We ran r2SCAN meta-GGA on the Ti-Au-Zn compound Ti2Au8Zn (space group C2/m) and found that its interband contribution to ε2 at 0.5 eV is 59, its interband contribution to ε2 at 0.75 eV is 41, its interband contribution to ε2 at 1 eV is 33, its interband contribution to ε2 at 1.25 eV is 30, its interband contribution to ε2 at 1.5 eV is 25 and its interband contribution to ε2 at 2 eV is 20. When ordered ScGa4.5Al0.5 (space group P4/mmm) is calculated with r2SCAN meta-GGA, the interband contribution to ε2 at 0.5 eV is 165, the interband contribution to ε2 at 0.75 eV is 111, the interband contribution to ε2 at 1 eV is 80, the interband contribution to ε2 at 1.25 eV is 59, the interband contribution to ε2 at 1.5 eV is 51 and the interband contribution to ε2 at 2 eV is 34. When VFe4Rh (space group F-43m) is calculated with r2SCAN meta-GGA, the interband contribution to ε2 at 3 eV is 19 and the interband contribution to ε2 at 5 eV is 7.1. When the Sc-Ni-Zn compound Sc2NiZn16 (space group R3m) is calculated with r2SCAN meta-GGA, the interband contribution to ε2 at 3 eV is 22 and the interband contribution to ε2 at 5 eV is 6.4. When the Hf-Cu-Sn compound Hf2Cu2Sn (space group P4/mbm) is calculated with r2SCAN meta-GGA, the interband contribution to ε2 at 3 eV is 13 and the interband contribution to ε2 at 5 eV is 9.9. When the Pd-Au-Al compound Pd5AuAl6 (space group Cmmm) is calculated with r2SCAN meta-GGA, the interband contribution to ε2 at 0.5 eV is 18, the interband contribution to ε2 at 0.75 eV is 5.2, the interband contribution to ε2 at 1 eV is 2.4, the interband contribution to ε2 at 1.25 eV is 1.4, the interband contribution to ε2 at 1.5 eV is 1.1 and the interband contribution to ε2 at 2 eV is 2.4. We ran r2SCAN meta-GGA on the Sc-Mg-Cu compound ScMg2Cu3 (space group P4/mmm) and found that its interband contribution to ε2 at 3 eV is 7.7 and its interband contribution to ε2 at 5 eV is 4.5. We ran r2SCAN meta-GGA on the Mg-Hf-Zr-In compound MgHfZrIn (space group P4/nmm) and found that its interband contribution to ε2 at 0.5 eV is 52, its interband contribution to ε2 at 0.75 eV is 52, its interband contribution to ε2 at 1 eV is 45, its interband contribution to ε2 at 1.25 eV is 40, its interband contribution to ε2 at 1.5 eV is 30 and its interband contribution to ε2 at 2 eV is 26.